{"compound": "a-SiCN:H (39 at.% H, Si36N22C28H54)", "system": "reaction Si-CH3 + H2S → Si-SH + CH4 of one molecule with one Si-CH3 bond, for cleavage of one typical 1.85 Å bond between the Si under attack (bound to 1 H, 2 N, 1 C) and the departing C (bound to 3 H, 1 Si, at 110°, 111° and 111° to that bond)", "method": "r2SCAN+rVV10", "remark": "the glass is a bond-switching model", "zero-point vibrational energy correction for the pre-reactive complex with respect to the separated molecule and glass [eV]": 0.03, "zero-point energy correction to the transition-state energy relative to the free gas and the empty glass [eV]": 0.03, "reaction zero-point correction ΔZPE (vs. free gas and empty glass, by-product outgassed) [eV]": 0.08}
{"compound": "glassy SiO2", "system": "reaction Si-O + HF → Si-F + H-O of one molecule with one Si-O bond, attack on Si bonded to 4 O, cleaving one 1.65 Å bond to O that bridges 2 Si at 157°, site chosen for low product energy", "method": "r2SCAN+rVV10", "remark": "a learned potential made the glass", "zero-point vibrational energy correction for the pre-reactive complex with respect to the separated molecule and glass [eV]": 0.08, "zero-point energy correction to the transition-state energy relative to the free gas and the empty glass [eV]": 0.00, "ΔE_ZPE for the reaction (starting from the free gas and the empty glass) [eV]": 0.11}
{"compound": "amorphous SiOCN with 11% H (modelled as Si40O40N18C10H14)", "system": "reaction Si-N + HF → Si-F + H-N of one molecule with one Si-N bond, at one 1.72 Å bond picked as typical, with the attacked Si bonded to 2 O and 2 N, and the leaving N to 3 Si at angles of 122° and 127° to the bond", "method": "r2SCAN+rVV10", "remark": "the glass is a bond-switching model", "zero-point vibrational energy correction for the pre-reactive complex with respect to the separated molecule and glass [eV]": 0.08}
{"compound": "glassy LaAlO3", "system": "reaction La-O + H2O → La-OH + H-O of one molecule with one La-O bond, single 2.5 Å bond chosen for low ETS, 6 O around the attacked La, 1 Al and 3 La around the leaving O, whose other bonds make 91°, 111° and 141° with this one", "method": "r2SCAN+rVV10", "remark": "a learned potential made the glass; other bonds change too", "zero-point vibrational energy correction for the pre-reactive complex with respect to the separated molecule and glass [eV]": 0.07}
{"compound": "porous organosilica glass (SiCOH) with Me/Si = 2/3 (simulation cell: Si27C18O45H54)", "system": "reaction Si-O + HCl → Si-Cl + H-O of one molecule with one Si-O bond, a single typical 1.61 Å bond between the attacked Si (bound to 4 O) and the leaving O (bound to 2 Si, bond angle 149°)", "method": "r2SCAN+rVV10", "remark": "the glass is a bond-switching model", "zero-point vibrational energy correction for the pre-reactive complex with respect to the separated molecule and glass [eV]": 0.05, "ΔE_ZPE for the reaction (starting from the free gas and the empty glass) [eV]": 0.14}
{"compound": "a-SiC:H with 42 at.% H (modeled as Si40C44H60)", "system": "reaction Si-Si + H2 → Si-H + H-Si of one molecule with one Si-Si bond, attack on Si bonded to 2 C and 2 Si at one representative 2.28 Å bond, displacing Si bonded to 3 C and 1 Si at 103°, 112° and 117° to the breaking bond", "method": "r2SCAN+rVV10", "remark": "the glass is a bond-switching model", "zero-point vibrational energy correction for the pre-reactive complex with respect to the separated molecule and glass [eV]": 0.07, "ΔE_ZPE for the reaction (starting from the free gas and the empty glass) [eV]": 0.21}
{"compound": "a-SiCN:H (21 at.% H, Si46N32C26H28)", "system": "reaction Si-N + H2O → Si-OH + H-N of one molecule with one Si-N bond, one representative 1.81 Å bond, attacked Si coordinated by 3 N and 1 C, leaving N by 3 Si at 113° and 121° to that bond", "method": "r2SCAN+rVV10", "remark": "the glass is a bond-switching model; other bonds change too; this glass's gap and easiest reactions may be those of defects", "zero-point vibrational energy correction for the pre-reactive complex with respect to the separated molecule and glass [eV]": 0.11, "ΔE_ZPE for the reaction (starting from the free gas and the empty glass) [eV]": 0.16}
{"compound": "borophosphosilicate glass with three B and two P to 14 Si (modelled as Si28B6P4O75)", "system": "reaction P-O + H2O → P-OH + H-O of one molecule with one P-O bond, at one 1.56 Å bond picked as typical, with the attacked P bonded to 4 O, and the leaving O to 1 P and 1 Si at an angle of 147° to the bond", "method": "r2SCAN+rVV10", "remark": "the glass is a bond-switching model; other bonds change too", "zero-point vibrational energy correction for the pre-reactive complex with respect to the separated molecule and glass [eV]": 0.13}
{"compound": "carbon-bridged OSG (SiCOH) with bridging CH2:O = 1:3 (model Si32C16O48H32)", "system": "reaction Si-O + H2 → Si-H + H-O of one molecule with one Si-O bond, one site picked for a low-lying TS, d(Si–O) = 1.63 Å, ∠Si–O–Si = 127°, attacked Si bound to 3 O + 1 C, leaving O to 2 Si", "method": "r2SCAN+rVV10", "remark": "the glass is a bond-switching model", "zero-point vibrational energy correction for the pre-reactive complex with respect to the separated molecule and glass [eV]": 0.07, "ΔE_ZPE for the reaction (starting from the free gas and the empty glass) [eV]": 0.24}
{"compound": "hydrogen-free a-SiOC containing 9 at.% carbon (Si42C10O64 cell)", "system": "reaction Si-O + H2 → Si-H + H-O of one molecule with one Si-O bond, a single typical 1.63 Å bond between the attacked Si (bound to 4 O) and the leaving O (bound to 2 Si, bond angle 134°)", "method": "r2SCAN+rVV10", "remark": "the glass is a bond-switching model", "zero-point vibrational energy correction for the pre-reactive complex with respect to the separated molecule and glass [eV]": 0.14, "zero-point energy correction to the transition-state energy relative to the free gas and the empty glass [eV]": 0.12, "ΔE_ZPE for the reaction (starting from the free gas and the empty glass) [eV]": 0.27}
{"compound": "SiO2 glass with six Si atoms per OH group (represented by Si36O75H6)", "system": "reaction Si-O + H2 → Si-H + H-O of one molecule with one Si-O bond, a single typical 1.61 Å bond between the attacked Si (bound to 4 O) and the leaving O (bound to 2 Si, bond angle 134°)", "method": "r2SCAN+rVV10", "remark": "the glass is a bond-switching model", "zero-point vibrational energy correction for the pre-reactive complex with respect to the separated molecule and glass [eV]": 0.05, "zero-point energy correction to the transition-state energy relative to the free gas and the empty glass [eV]": 0.15, "ΔE_ZPE for the reaction (starting from the free gas and the empty glass) [eV]": 0.25}
{"compound": "glassy Si3N4", "system": "reaction Si-N + H2 → Si-H + H-N of one molecule with one Si-N bond, a single typical 1.74 Å bond between the attacked Si (bound to 4 N) and the leaving N (bound to 3 Si, angles to the bond 109° and 130°)", "method": "r2SCAN+rVV10", "remark": "a learned potential made the glass", "zero-point vibrational energy correction for the pre-reactive complex with respect to the separated molecule and glass [eV]": 0.18}
{"compound": "glassy Al2SiO5", "system": "reaction Si-O + HF → Si-F + H-O of one molecule with one Si-O bond, for cleavage of one typical Si–O bond of length 1.7 Å, Si center bound to 4 O, departing O bound to 2 Si and 1 Al, angles at O of 92° and 139° to the bond", "method": "r2SCAN+rVV10", "remark": "a learned potential made the glass; other bonds change too; includes a lasting rearrangement of the glass", "zero-point vibrational energy correction for the pre-reactive complex with respect to the separated molecule and glass [eV]": 0.05, "zero-point energy correction to the transition-state energy relative to the free gas and the empty glass [eV]": -0.01, "ΔE_ZPE for the reaction (starting from the free gas and the empty glass) [eV]": 0.11}
{"compound": "glassy Si2N2O", "system": "reaction Si-O + HCl → Si-Cl + H-O of one molecule with one Si-O bond, one site picked for a low-lying TS, d(Si–O) = 1.63 Å, ∠Si–O–Si = 122°, attacked Si bound to 3 O + 1 N, leaving O to 2 Si", "method": "r2SCAN+rVV10", "remark": "a learned potential made the glass", "zero-point vibrational energy correction for the pre-reactive complex with respect to the separated molecule and glass [eV]": 0.06}
{"compound": "amorphous SiBCN with 8% H (modelled as Si28B24N54C8H10)", "system": "reaction B-C + H2O → B-OH + H-C of one molecule with one B-C bond, at one 1.61 Å bond picked as typical, with the attacked B bonded to 2 N and 1 C, and the leaving C to 1 B and 3 Si at angles of 102°, 110° and 132° to the bond", "method": "r2SCAN+rVV10", "remark": "the glass is a bond-switching model; this glass's gap and easiest reactions may be those of defects", "zero-point vibrational energy correction for the pre-reactive complex with respect to the separated molecule and glass [eV]": 0.08, "ΔE_ZPE for the reaction (starting from the free gas and the empty glass) [eV]": 0.15}
{"compound": "phosphorus-doped oxide (PSG) with 1 P per 8 Si (Si32P4O74 cell)", "system": "reaction P-O + HCl → P-Cl + H-O of one molecule with one P-O bond, for cleavage of an individual 1.58 Å P–O bond chosen for a low-lying transition state, target P bearing 4 O, departing O shared by 1 P and 1 Si, bridging angle 137°", "method": "r2SCAN+rVV10", "remark": "the glass is a bond-switching model", "zero-point vibrational energy correction for the pre-reactive complex with respect to the separated molecule and glass [eV]": 0.06, "ΔE_ZPE for the reaction (starting from the free gas and the empty glass) [eV]": 0.14}